Within RPBE, interstitial O at the asymmetric 22° grain boundary (10 -9 -1 7)/(5 -11 6 7) in hcp Ru (site ranked 26 of 136 from the most stable by a learned potential, 0.84 solute atoms per nm²) (remark: not checked against measurements; the solute changed the boundary's structure) is found to have a segregation energy from its most stable site in bulk Ru (negative if bound) of -1.91 eV.